Simulation summary

formula & system & theory & remark & result \\
\hline
hydrogen-terminated AlN(0001) surface & reaction GaCH3(g) + H* → GaH(CH3)* (insertion in a surface bond) at a surface Al atom, H on 3 of every 4 surface atoms, 1.00 nm² slab cell & r²SCAN+rVV10 & the saddle may be that of another motion & Bader charge of the reacting Al atom at the transition state 2.34 e; Bader charge of the reacting H atom at the transition state -0.34 e; Bader charge of the reacting Ga atom at the transition state 0.06 e \\
a-Al$_{2}$O$_{3}$ with an OH site density of 7.2 sites/nm² & reaction MoCl5 → MoCl4* + Cl* at a full inhibitor layer of dichlorodimethylsilane (bound by SiMe2Cl2 + H* → SiC2H6Cl* + HCl; 3.6 per nm²), less one molecule per cell,, 1.11 nm² periodic slab model & r²SCAN+rVV10 & one patch of a glass that a learned potential made; the slab has a lower form & Bader charge of the reacting Al atom at the transition state 2.59 e; Bader charge of the reacting O atom at the transition state -1.61 e; Bader charge of the reacting Mo atom at the transition state 2.09 e; Bader charge of the reacting Cl atom at the transition state -0.57 e \\
α-AlF$_{3}$(01$\bar{1}$2) at its sixfold-coordinated site & ligand transfer F* + HCl → Cl* + HF, which hands Cl to a top Al atom (originally bonded to 6 F), in-plane supercell area: 1.92 nm2 & r²SCAN+rVV10 & the saddle may be that of another motion & Bader charge of the reacting Al atom at the transition state 2.66 e; Bader charge of the reacting F atom at the transition state -0.88 e; Bader charge of the reacting H atom at the transition state 0.32 e; Bader charge of the reacting Cl atom at the transition state -0.29 e \\
NiAl(110) with 1.1 F per nm² on its terrace & etch step *NiF + *F → NiF2(g) (the Ni is an adatom, and takes F from the terrace), in-plane supercell area: 0.92 nm2 & r²SCAN+rVV10 & the saddle may be that of another motion & Bader charge of the reacting Al atom at the transition state 1.99 e; Bader charge of the reacting Ni atom at the transition state 0.11 e; Bader charge of the reacting F atom at the transition state -0.90 e \\
amorphous Si3N4 with 4.3 NH2 and 4.3 NH per nm² & reaction AlH3(NMe3) → AlH3* + NMe3 (AlH3(NMe3) = trihydrido(trimethylamine)aluminium), 1.16 nm² cell & r²SCAN+rVV10 & one patch of a glass that a learned potential made; the saddle may be that of another motion; the slab has a lower form & Bader charge of the reacting Al atom at the transition state 2.34 e \\